Calculated properties

1. amorphous In₂O₃, O atom (bonded to 4 In; 3.12 Å from the defect) at interstitial H (charge +1; as a hydroxyl; nearest metals In at 2.6 Å, In at 2.6 Å, In at 2.6 Å, In at 3.1 Å and In at 3.5 Å): HSE06 on r2SCAN geometries (remark: such values missed their lab check; a learned potential made the glass) ¹⁷O quadrupole coupling constant (C_Q) 2.92 MHz
2. low-density non-crystalline InGaZnO₄ (mass density 4.75 g/cm³), O atom (bonded to 2 In and 1 Ga; 2.99 Å from the defect) at an O vacancy holding one H (charge -1; as H on metal; the missing O was bonded to 2 In and 1 Zn; nearest metals Zn at 1.8 Å, In at 2.3 Å, In at 2.3 Å, Ga at 3.2 Å and Ga at 3.7 Å): HSE06 on r2SCAN geometries (remark: such values missed their lab check; a learned potential made the glass; metals trap two of the electrons, and in HSE06 such forms are almost never as stable as charge +1) ¹⁷O quadrupole coupling constant (C_Q) 5.76 MHz
3. a-In-Ga-O (cation ratio In:Ga = 2:1), O atom (bonded to 3 In and 1 Ga at 1.82 to 2.38 Å), pristine, quenched model 2: r2SCAN with semicore states (remark: such values missed their lab check; a learned potential made the glass; the sign means little, as η is near 1) ¹⁷O quadrupole coupling constant (C_Q) 2.88 MHz
4. a-In-Ga-O (cation ratio In:Ga = 3:1), O atom (bonded to 4 In; 3.85 Å from the defect) at interstitial H (charge -1; as H on metal; nearest metals In at 1.8 Å, In at 2.0 Å, Ga at 2.8 Å, In at 3.0 Å and Ga at 3.1 Å): r²SCAN (remark: such values missed their lab check; a learned potential made the glass; usually not the lowest form at this charge) ¹⁷O quadrupole coupling constant (C_Q) 2.44 MHz, EFG asymmetry parameter η 0.68
5. a-In-Zn-O (cation ratio In:Zn = 1:1), O atom (bonded to 3 In and 1 Zn; 3.16 Å from the defect) at interstitial H (charge -1; as H on metal; nearest metals In at 2.0 Å, In at 2.0 Å, Zn at 2.8 Å, In at 2.9 Å and In at 3.8 Å): LAK on r2SCAN geometries (remark: such values missed their lab check; a learned potential made the glass; usually not the lowest form at this charge; the sign means little, as η is near 1) ¹⁷O quadrupole coupling constant (C_Q) -2.17 MHz
6. amorphous phase of In-Ga-Zn-O with 2:1:1 cation stoichiometry, O atom (bonded to 2 In, 1 Ga and 1 Zn at 1.93 to 2.28 Å), pristine, quenched model 4: r²SCAN (remark: such values missed their lab check; a learned potential made the glass) ¹⁷O quadrupole coupling constant (C_Q) 2.55 MHz, EFG asymmetry parameter η 0.55
7. amorphous phase of In-Ga-Zn-O with 2:2:1 cation stoichiometry, O atom (bonded to 1 In, 2 Ga and 1 Zn; 3.90 Å from the defect) at interstitial H (charge -1; as H on metal; nearest metals Zn at 1.6 Å, In at 2.0 Å, In at 3.3 Å, Ga at 3.4 Å and In at 3.6 Å): r²SCAN (remark: such values missed their lab check; a learned potential made the glass; usually not the lowest form at this charge; includes a lasting rearrangement of the glass) ¹⁷O quadrupole coupling constant (C_Q) -2.48 MHz, EFG asymmetry parameter η 0.22
8. amorphous phase of In-Ga-Zn-O with 3:2:1 cation stoichiometry, O atom (bonded to 2 In and 1 Zn at 1.90 to 2.08 Å), pristine, quenched model 1: r2SCAN with semicore states (remark: such values missed their lab check; a learned potential made the glass) ¹⁷O quadrupole coupling constant (C_Q) 4.58 MHz
9. amorphous In-Ga-Zn oxide (In:Ga:Zn = 2:1:2), O atom (bonded to 2 Ga and 1 Zn; 3.77 Å from the defect) at an O vacancy (charge 0; the missing O was bonded to 2 In and 2 Zn; nearest metals Zn at 1.6 Å, Zn at 1.7 Å, In at 1.9 Å, In at 2.6 Å and Ga at 3.4 Å): HSE06 on r2SCAN geometries (remark: such values missed their lab check; a learned potential made the glass) ¹⁷O quadrupole coupling constant (C_Q) 4.11 MHz
10. amorphous phase of In-Ga-Zn-O with 1:1:2 cation stoichiometry, O atom (bonded to 2 Ga and 1 Zn at 1.84 to 1.95 Å), pristine, quenched model 2: HSE06 on r2SCAN geometries (remark: such values missed their lab check; a learned potential made the glass) ¹⁷O quadrupole coupling constant (C_Q) 5.19 MHz
11. amorphous In-Ga-Zn oxide (In:Ga:Zn = 5:1:6), O atom (bonded to 1 In and 3 Zn at 1.94 to 2.19 Å), defect-free, quenched sample 2: HSE06 on r2SCAN geometries (remark: such values missed their lab check; a learned potential made the glass) ¹⁷O quadrupole coupling constant (C_Q) -1.55 MHz
12. a-In-Ga-O (cation ratio In:Ga = 1:5), O atom (bonded to 4 Ga; to 3 Ga without the defect; 2.48 Å from the defect) at an O vacancy (charge 0; the missing O was bonded to 3 Ga; nearest metals Ga at 1.4 Å, Ga at 1.5 Å, Ga at 2.3 Å, Ga at 2.7 Å and Ga at 3.4 Å): HSE06 on r2SCAN geometries (remark: such values missed their lab check; a learned potential made the glass; includes a lasting rearrangement of the glass) ¹⁷O quadrupole coupling constant (C_Q) -3.91 MHz
13. amorphous phase of In-Ga-Zn-O with 10:1:1 cation stoichiometry, O atom (bonded to 2 In, 1 Ga and 1 Zn; 3.52 Å from the defect) at an O vacancy (charge +2; the missing O was bonded to 2 In, 1 Ga and 1 Zn; nearest metals Zn at 1.9 Å, In at 2.3 Å, In at 2.5 Å, Ga at 2.5 Å and Ga at 3.6 Å): HSE06 on r2SCAN geometries (remark: such values missed their lab check; a learned potential made the glass) ¹⁷O quadrupole coupling constant (C_Q) 2.99 MHz
14. amorphous In-Ga-Zn oxide (In:Ga:Zn = 3:1:2), O atom (bonded to 1 In and 3 Zn at 1.91 to 2.28 Å), defect-free, quenched sample 2: LAK on r2SCAN geometries (remark: such values missed their lab check; a learned potential made the glass; the sign means little, as η is near 1) ¹⁷O quadrupole coupling constant (C_Q) -2.12 MHz
15. a-Ga-Zn-O (cation ratio Ga:Zn = 5:1), O atom (bonded to 3 Ga at 1.82 to 1.97 Å) (the lower in coupling of 2 such), pristine, quenched model 1: r2SCAN with semicore states (remark: such values missed their lab check; a learned potential made the glass) ¹⁷O quadrupole coupling constant (C_Q) 6.18 MHz
16. amorphous In-Ga-Zn oxide (In:Ga:Zn = 3:1:1), O atom (bonded to 3 In and 1 Ga; 3.58 Å from the defect) at an O vacancy (charge 0; the missing O was bonded to 3 In; nearest metals In at 1.9 Å, In at 1.9 Å, In at 2.0 Å, Ga at 3.5 Å and In at 3.8 Å): HSE06 on r2SCAN geometries (remark: such values missed their lab check; a learned potential made the glass) ¹⁷O quadrupole coupling constant (C_Q) 2.58 MHz
17. amorphous phase of In-Ga-Zn-O with 1:3:2 cation stoichiometry, O atom (bonded to 2 In and 2 Zn at 1.97 to 2.26 Å), pristine, quenched model 7: r2SCAN with semicore states (remark: such values missed their lab check; a learned potential made the glass; the sign means little, as η is near 1) ¹⁷O quadrupole coupling constant (C_Q) 1.40 MHz
18. a-In-Ga-O (cation ratio In:Ga = 1:1), O atom (bonded to 3 In and 1 Ga at 1.82 to 2.39 Å), pristine, quenched model 2: r²SCAN (remark: such values missed their lab check; a learned potential made the glass; the sign means little, as η is near 1) ¹⁷O quadrupole coupling constant (C_Q) -1.58 MHz, EFG asymmetry parameter η 0.99
19. amorphous phase of In-Ga-Zn-O with 1:4:1 cation stoichiometry, O atom (bonded to 2 Ga and 1 Zn; 3.32 Å from the defect) at interstitial H (charge +1; as a hydroxyl; nearest metals Ga at 2.5 Å, Zn at 2.5 Å, In at 3.0 Å, Ga at 3.4 Å and In at 3.4 Å): LAK on r2SCAN geometries (remark: such values missed their lab check; a learned potential made the glass) ¹⁷O quadrupole coupling constant (C_Q) 6.14 MHz
20. amorphous Ga-Zn oxide (Ga:Zn = 1:1), O atom (bonded to 2 Ga and 2 Zn; 3.84 Å from the defect) at interstitial H (charge +1; as a hydroxyl; nearest metals Ga at 2.2 Å, Zn at 2.4 Å, Zn at 2.5 Å, Zn at 2.6 Å and Ga at 2.7 Å): r²SCAN (remark: such values missed their lab check; a learned potential made the glass) ¹⁷O quadrupole coupling constant (C_Q) 2.20 MHz, EFG asymmetry parameter η 0.61
21. amorphous phase of In-Ga-Zn-O with 4:2:3 cation stoichiometry, O atom (bonded to 2 In and 1 Zn; to 2 In and 2 Zn without the defect; 2.73 Å from the defect) at an O vacancy (charge 0; the missing O was bonded to 3 In; nearest metals In at 1.5 Å, In at 2.1 Å, In at 2.5 Å, Zn at 2.8 Å and Zn at 3.3 Å): LAK on r2SCAN geometries (remark: such values missed their lab check; a learned potential made the glass) ¹⁷O quadrupole coupling constant (C_Q) 3.33 MHz
22. amorphous phase of In-Ga-Zn-O with 1:3:6 cation stoichiometry, O atom (bonded to 1 In, 1 Ga and 1 Zn; 3.33 Å from the defect) at interstitial H (charge +1; as a hydroxyl; nearest metals Ga at 2.4 Å, Zn at 2.6 Å, Zn at 2.7 Å, Zn at 2.8 Å and Ga at 3.2 Å): r²SCAN (remark: such values missed their lab check; a learned potential made the glass) ¹⁷O quadrupole coupling constant (C_Q) 3.66 MHz, EFG asymmetry parameter η 0.74